First-principles data

HSE06 predicts that orthorhombic Rb$_{2}$TlI$_{3}$ [Immm] (ε$_{biax}$ = -0.75% in the (001) plane) has a cell parameter a of 5.146 Å, a b lattice parameter of 7.272 Å, a c lattice constant of 15.66 Å, a volumetric mass density of 4.283 g cm⁻³, a mean nearest-neighbour (NN) spacing of 3.615 Å and a shortest Tl–neighbor distance in the first coordination shell of 3.594 Å.
r²SCAN gives orthorhombic TiNbMo$_{6}$ [Amm2] a cell parameter a of 4.471 Å, a b lattice parameter of 6.336 Å, a c lattice constant of 8.960 Å, a volumetric mass density of 9.376 g cm⁻³ and a mean nearest-neighbour (NN) spacing of 2.730 Å.
HSE06 gives InGa2AlAs4 [R3m] a theoretical min. direct gap of 0.880 eV.
r²SCAN gives YScIn2N4 [C2/m] (-2.4% biaxial strain in the (001) plane) a largest In–ligand distance in the first coordination shell of 2.512 Å and a perpendicular strain ε$_{⊥}$ along the (001) normal of 2.031 %.
HSE06 gives orthorhombic SrCaIr$_{2}$Fe$_{2}$Ge$_{4}$ [C222] an electronic density of states near the Fermi level (within about 0.2 eV) of 0.293 states/eV per atom, a spin polarisation near the Fermi level of 19.95 % and a maximum local spin moment of 3.261 μ_B.
PBEsol+SOC predicts that tetragonal DyRuSi$_{3}$ [I4mm] (remark: doubtful) has an electronic density of states near the Fermi level (within about 0.2 eV) of 1.444 states/eV per atom.
r²SCAN predicts that monoclinic Y$_{6}$P$_{3}$TeS$_{2}$ [C2/m] ([100], [010] shear strain component = +2.25%) (remark: without LO-TO splitting) has a top zone-centre optical mode of 347 cm⁻¹.
SevenNet-0 (machine-learned potential) predicts that tetragonal ScZnAg$_{2}$ [P4mm] has a C44 of 22.71 GPa and a Poisson's ratio (Voigt–Reuss–Hill average) of 0.416.
r²SCAN predicts that trigonal SrNiTeO$_{6}$ [P312] (ε$_{biax}$ = +3.6% in the (0001) plane) has a theoretical min. direct gap of 1.510 eV.
HISS gives CoCu2 [P-62m] a net magnetic moment μ of 0.67 μB/atom.
r2SCAN+rVV10 gives orthorhombic Ta$_{3}$V$_{3}$Se$_{4}$ [Amm2] an average distance d$_{avg}$ from V to the 10 nearest atoms of 2.788 Å.
DD-RSH-CAM predicts that hexagonal Ca$_{4}$Nb$_{2}$S$_{9}$ [P6$_{3}$/m] has a theoretical min. direct gap of 2.874 eV.